Formula	Symmetry	System	Theory	Remark	Substitution energy E_sub [eV]
trigonal Cd3Zn5S6Te2	P3m1, no. 156	I_S (site 2 of 6), on 1 of 18 sublattice sites	LDA	doubtful: it includes the strain energy of another functional's geometry	1.40
rhombohedral Ru3Co5Si8	R3, no. 146	Pt_Co (next to 7 Si), on 1 of 10 sublattice sites	r²SCAN	doubtful: it includes the strain energy of another functional's geometry	0.28
cubic Hf3ZrO	Pm-3m, no. 221	S_O, on 1 of 8 sublattice sites	SevenNet-0 (machine-learned potential)	-	3.12
trigonal ZrTaSe4	P-3m1, no. 164	Bi_Se (next to 3 Ta), on 1 of 16 sublattice sites	r²SCAN+D3(BJ)	doubtful	1.98
Ba3UAgS6	R-3c	Ta substituting for U, 1 in 4	HSE06	-	2.60
monoclinic Ta6WMo5	C2/m, no. 12	Hf_Mo (site 3 of 3), on 1 of 10 sublattice sites	optPBE-vdW	doubtful: it includes the strain energy of another functional's geometry	0.89
monoclinic CdIn4Sb4S	Cm, no. 8	Te_Sb (site 4 of 4), on 1 of 12 sublattice sites	HSE06	doubtful: it includes the strain energy of another functional's geometry	0.12
PdAu2In	I-4m2	Zn substituting for In, 1 in 8	r²SCAN	-	0.17